Simulation summary

With r²SCAN with HSE06 band edges, we obtain for Ti replacing La (Ti_La) in A-type La₂O₃ (remark: a further charge may be stable; this method missed its lab check) a highest stable charge of 1 e. Calculations on interstitial Na in ZrSiO4 (I41/amd) with HSE06 (remark: a lower state may be missing; the carriers may be the host's own; a further charge may be stable; this method missed its lab check) yield a highest stable charge of 1 e and a lowest stable charge of 0.00 e. Calculations on Sn replacing Ti (Sn_Ti) in anatase TiO₂ (I4₁/amd, #141) with HSE06 (remark: the carriers may be the host's own; a charge may not be stable) yield a highest stable charge of 2 e. Calculations on Mo on a lattice site (Mo_C) in cubic diamond (C) with r²SCAN with HSE06 band edges (remark: a charge may not be stable) yield a highest stable charge of 2 e.